Simulation summary

When La3InB [Pm-3m] is calculated with WC, the N(E) within ~0.2 eV of EF is 1.021 states/eV per atom.